Computed values

a-InGaZnO4 (cooling rate 3 K/ps), O atom (bonded to 1 In and 2 Ga; to 2 In and 1 Ga without the defect; 1.85 Å from the defect) at an O vacancy holding one H (charge +1; as H on metal; the missing O was bonded to 1 In and 2 Ga; nearest metals Ga at 1.5 Å, Ga at 2.0 Å, In at 2.5 Å, In at 3.2 Å and Ga at 3.6 Å) | r²SCAN (remark: not checked against measurements; a learned potential made the glass; includes a lasting rearrangement of the glass; without the cell's charged background, about 0.2 eV higher per unit of positive charge; with the core hole its sign may differ) | initial-state O 1s binding-energy shift (relative to its element's mean in the defect-free film): 0.10 eV | initial-state O 1s binding-energy shift (relative to the same atom without the defect): 0.54 eV